| Formula | Space group | Case | Method | Remark | ²⁹Si isotropic hf coupling (A_xx + A_yy + A_zz)/3 [MHz] | ²⁹Si dipolar hyperfine coupling T (A∥ = a_iso + 2T) [MHz] |
|---|---|---|---|---|---|---|
| diamond cubic Si | Fd-3m | Sn on Si's site next to interstitial H, charge 0, spin 1/2, about C3v symmetry, nucleus: Si with 4 Si at 2.35 to 2.36 Å, 3.95 Å from the atom with the most spin, mean of 3 alike | PBEsol on HSE06 geometries | this charge is never the stable one; sensitive to the k-mesh; the isotropic part lacks core polarization | -6.59 | -2.86 |
| 4H-SiC | P63mc | F on C's site next to a vacancy of Si, 4H polytype, charge +2, spin 3/2, on the hexagonal site of Si and the quasi-cubic site of C, about Cs symmetry, nucleus: Si with 4 C at 1.84 to 1.89 Å, 1.84 Å from the atom with the most spin | r2SCAN on HSE06 geometries | a state with opposed spins is lower; not HSE06's ground state; the isotropic part lacks core polarization | 12.0 | 0.25 |
| β-Si3N4 | - | N-site Sb (Sb_N), charge -1, spin 1/2, on the N site with 3 Si at a mean 1.74 Å, about Cs symmetry, nucleus: Si with 4 N at 1.73 to 1.74 Å, 4.59 Å from the atom with the most spin | r2SCAN on HSE06 geometries | this charge is never the stable one; the isotropic part lacks core polarization | -61.6 | -3.57 |
| alpha-quartz SiO2 | P3_221 | Si-site Nb (Nb_Si), charge 0, spin 1/2, about C2 symmetry, nucleus: Si with 4 O at 1.60 to 1.62 Å, 3.22 Å from the atom with the most spin, mean of 2 alike | PBEsol on HSE06 geometries | the isotropic part lacks core polarization | -14.2 | -1.10 |